Computed values

Compound	System	Method	O effective coordination number	Mean O bond length [Å]
antipolar orthorhombic (Pbca) Hf0.5Zr0.5O2 with Ba on 3.12% of the cation sites and compensating vacancies on 1.56% of the O sites	clamped to the polar phase's (111) plane at +2% biaxial strain, in its own lowest orientation, one quasi-random Zr16Hf15BaO63 cell	r2SCAN+rVV10	3.3	2.150
ZnO with dual cation substitution by Na (8.33%) and In (8.33%) in the layered-hexagonal (h-BN-type) phase, layers held planar	zero stress, one Zn40Na4In4O48 special quasirandom structure (SQS)	r2SCAN+rVV10	4.4	2.046
antipolar o-Hf0.25Zr0.75O2 (Pbca) with 6.25% Sr cation substitution compensated by 3.12% vacancies on the O sublattice	zero stress, one Zr23Hf7Sr2O62 special quasirandom structure (SQS)	r2SCAN+rVV10	3.3	2.139
vacancy-compensated Sr-doped Pca2₁ Hf0.5Zr0.5O2, Sr on 3.12% of cation sites and vacancies on 1.56% of O sites	epitaxially strained to the (001) plane of the polar phase at +1% biaxial strain, in its own lowest-energy orientation, single Zr16Hf15SrO63 SQS	r2SCAN+rVV10	3.3	2.140